{"formula": "radium oxide (RaO)", "sg": "Fm-3m, No. 225", "case": "(110) slab, film thickness 16.0 Å", "xc": "r2SCAN", "VBM depth below vacuum [eV]": 2.52}
{"formula": "Ti2W2C3", "sg": "C2/m", "case": "(110) surface, 8.7 Å film", "xc": "r2SCAN+SOC", "remark": "doubtful: it includes the strain energy of another functional's geometry", "surface energy per unit area [J/m2]": 3.09}
{"formula": "α-TiCr2", "case": "substitutional vanadium on the Cr site, 1 of 16 replaced", "xc": "r2SCAN", "substitution energy [eV]": -0.15}
{"formula": "RbO2F2", "sg": "C2/m, No. 12", "xc": "r2SCAN", "remark": "doubtful: it includes the strain energy of another functional's geometry", "formation enthalpy [eV atom⁻¹]": -1.03}
{"formula": "Sn3PtS4Se4", "sg": "Pm, No. 6", "case": "neutral S vacancy defect (site 1 of 4), calculated in a cell of 24 atoms", "xc": "HSE06+D3(BJ)", "calculated largest spacing between adjacent energy levels near the Fermi level [eV]": 1.491, "calculated electronic gap between occupied and empty levels [eV]": 1.491}
{"formula": "Ga3Al5PAs7", "sg": "Pm, No. 6", "case": "substitutional Cd on the Al site (site 2 of 5), 20% Cd doping", "xc": "MS2", "calculated largest spacing between adjacent energy levels near the Fermi level [eV]": 1.492, "calculated electronic gap between occupied and empty levels [eV]": 0.000}
{"formula": "copper thallium indium telluride (Cu4Tl3InTe8)", "sg": "C2, No. 5", "xc": "r2SCAN", "remark": "doubtful: it includes the strain energy of another functional's geometry", "mixing energy relative to CuInTe2 and CuTlTe2 in the I-42d structure [meV/atom]": 0.502}
{"formula": "sodium yttrium bismuth telluride (Na2YBiTe4)", "sg": "P2/m, No. 10", "case": "substitutional Pb on the Bi site, 1 of 4 replaced", "xc": "r2SCAN", "lattice constant a [Å]": 7.756, "lattice parameter b [Å]": 4.444, "c-axis lattice parameter [Å]": 7.950, "average distance from the dopant site to its 6 nearest neighbors [Å]": 3.187, "ΔV_atom/V_atom [%]": 0.032}